Computed values

Q: What does ωB97M-V/SMD//B3LYP-D4 give for the aqueous Ga(OH)2(H2O)-PH2 + OH⁻ reaction (Ga–P cleavage, GaP cluster model) (2 further explicit waters, etchant at 1 mol/L, hydrolysis) (remark: this method missed its lab check; includes the metal's uptake of water; the metal may hold too few waters)?
A: The ΔG of the reactant complex vs. separated reactants (25 °C) is -62.8 kJ/mol, the free energy ΔG at 25 °C of the first activated complex, in which Ga-O forms as Ga-P breaks, taking the separated reactants as zero is 31.4 kJ/mol, the Gibbs energy of the intermediate relative to the separated reactants (with the bond broken and no new group other than water on the metal, 25 °C) is 10.8 kJ/mol, the Gibbs energy ΔG of transition state 2 (transfer of hydrogen) relative to the infinitely separated reactants at 25 °C is 10.8 kJ/mol and the G(product complex) − G(separated reactants) at 25 °C is -68.0 kJ/mol.

Task: estimate the r2SCAN-D4//ωB97X-D3(BJ) result for the unimolecular decomposition of TiCl2(NH2)(g) to TiCl(NH2)(g) and Cl(g) (remark: not checked against measurements).
Answer: bond dissociation energy (BDE) at 0 K 4.97 eV

Q: What does DFT (r2SCAN) give for interstitial H in a stack of monoclinic HfO2(010) between W(110) electrodes with 5.6 more O per nm² (10.4 Å from the electrode's outer plane at interface 1, in the monoclinic HfO2, 9.4×10¹³ per cm²) (remark: one site in one model; another charge is nearly as low)?
A: The charge state at the electrode Fermi level is -1 e, the electrons donated by the defect to the electrode (Bader) is -0.39, the Q_Bader(H) is -0.52 e and the nearest-neighbour distance of the H atom (H–Hf) is 1.97 Å.

Q: What does PBEsol + a Boltzmann size-effect model give for bcc molybdenum (averaged over orientations, single crystal with fully diffuse surfaces) (remark: not checked against measurements)?
A: The square-wire resistivity at 295 K and 5 nm linewidth is 16.8 μΩ·cm, the square-wire resistivity at 295 K and 10 nm linewidth is 11.0 μΩ·cm, the square-wire resistivity at 295 K and 20 nm linewidth is 8.04 μΩ·cm and the square-wire resistivity at 295 K and 50 nm linewidth is 6.26 μΩ·cm.

Task: estimate the DFT (r2SCAN) result for N on O's site next to Sn on Ga's site in beta-Ga2O3 (C2/m) (charge 0, on the O site with 4 Ga at 1.87 to 2.07 Å and the Ga site with 6 O at 1.94 to 2.07 Å, atom: Ga with 5 O at 1.93 to 2.24 Å and 1 N at 1.96 Å, 2.0 Å from the defect).
Answer: ground-state partial charge on gallium from Bader analysis 1.93 e and shift in the QTAIM atomic charge of Ga from its value in the defect-free crystal -0.07 e

Task: estimate the r2SCAN+rVV10 result for Au_3 cluster adsorbed on Al(111) (lowest form found, unreacted with the surface) (remark: this method missed its lab check).
Answer: Eb/n relative to isolated adatoms (positive = attractive) 0.14 eV, energy to remove one atom from the cluster as an isolated adatom 0.22 eV, energy per atom relative to the bulk metal -0.02 eV and Eb/n relative to isolated gas-phase atoms (positive = bound) 3.83 eV

Task: estimate the B3LYP-D4/C-PCM result for the first intermediate in the aqueous cleavage of the Si-N bond of Si(OH)3-NHSiH3 (a cluster model of silicon nitride) by OH⁻ (3 further explicit waters, etchant at 1 mol/L, associative path; at this point: adduct).
Answer: Si-N bond distance (bond to the leaving group) 1.743 Å

Task: estimate the HSE06 on r2SCAN geometries result for an O atom (bonded to 1 In, 2 Ga and 1 Zn at 1.93 to 2.27 Å) in InGaZnO4 in a low-density amorphous state at 5.24 g/cm³ (defect-free, quenched sample 3) (remark: such values missed their lab check; a learned potential made the glass).
Answer: C_Q(¹⁷O) 0.98 MHz

Q: What does ωB97M-V/SMD//B3LYP-D4 give for the oxidation of the Si–Si bond in the silicon cluster model Si(SiH3)2(OH)–SiH3 by aqueous peracetic acid (3 further explicit waters, etchant at 1 mol/L, multistep oxidation) (remark: this method missed its lab check)?
A: The ΔG of the reactant complex vs. separated reactants (25 °C) is 21.7 kJ/mol, the ΔG of TS1 for Si-O bond formation at 25 °C with respect to the separate reactants is 86.4 kJ/mol, the G_rel of the intermediate (adduct, 25 °C, separated reactants as reference) is 78.0 kJ/mol, the Gibbs free energy change from the free reactants to the second transition state (Si–O bond forms as the Si–Si and O–O bonds break) at 25 °C is 87.3 kJ/mol and the G(product complex) − G(separated reactants) at 25 °C is -505.3 kJ/mol.

Q: What does ωB97M-V//ωB97X-D3(BJ) give for gaseous Mo(C4H6)(CO)4⁻ (rearranged, anion of: (butadiene)tetracarbonylmolybdenum)?
A: The 2S+1 (ground state) is 2.

Q: What does PBEsol on HSE06 geometries give for a vacancy of Si in ZrSiO4 (I41/amd) (charge -3, spin 1/2, about Cs symmetry, nucleus: Si with 4 O at 1.62 to 1.63 Å, 3.74 Å from the atom with the most spin) (remark: this charge is never the stable one; the isotropic part lacks core polarization)?
A: The A_iso(²⁹Si) is -27.7 MHz and the ²⁹Si anisotropic hyperfine parameter b (with A∥ = a + 2b) is -3.18 MHz.

Task: estimate the r2SCAN + one-dimensional multiphonon theory with HSE06 coupling result for As incorporated on the O sublattice (As_O) in monoclinic hafnium oxide (P21/c, monoclinic) (on the O site with 3 Hf neighbours at a mean 2.08 Å, net spin 0 μB at charge +5 and 1 μB at charge +4, in a metastable form at charge +4) (remark: it has rearranged away from the named sites; one charge is never the lowest (negative U); other routes probably dominate; depends on where the coupling is taken; such values missed their lab check badly, and real capture can be far faster).
Answer: σn(T = 300 K) for direct multiphonon capture of an electron at a defect of charge +5 7.3e-21 cm²

Task: estimate the DFT (r2SCAN) result for an O atom (bonded to 4 In; 2.82 Å from the defect) at interstitial H (charge +1; as a hydroxyl; nearest metals Zn at 2.4 Å, In at 2.7 Å, In at 2.7 Å, Zn at 2.8 Å and In at 2.9 Å) in amorphous In-Zn oxide (In:Zn = 2:1) (remark: such values missed their lab check; a learned potential made the glass; includes a lasting rearrangement of the glass).
Answer: C_Q(¹⁷O) 2.17 MHz and electric field gradient asymmetry parameter 0.33

Task: estimate the ωB97M-V/C-PCM//B3LYP-D4 result for the aqueous reaction HF + Y(OH)2(OYCl2(H2O))(H2O) → YFCl2(H2O) + Y(OH)3(H2O) (undissociated molecules at 1 mol/L in pure water, no explicit solvent) (remark: checked against only a few measurements).
Answer: Gibbs free energy of reaction at 25 °C -10.0 kJ/mol

Q: What does optB88-vdW//rev-vdW-DF2 give for the reaction hfac* → CF2C(O)CHC(CF3)O* + F* on Al-terminated θ-CuAl2(001) (hfac: hexafluoroacetylacetonate) (remark: the same calculation in rev-vdW-DF2 missed its lab check; the surface itself rearranges)?
A: The energy barrier for the surface reaction from the adsorbed initial state is 0.46 eV.

Q: What does HSE06 on r2SCAN+rVV10 geometries give for untwisted double-layer MoS2 with staggered AbA BcB stacking order (at -4% biaxial strain, sites lettered from the bottom, anions in capitals) (remark: not checked against measurements)?
A: The valence band splitting at the K point (top two bands) is 41 meV and the ΔV (electrostatic potential averaged over atomic sites, top layer − bottom layer) is -36.3 mV.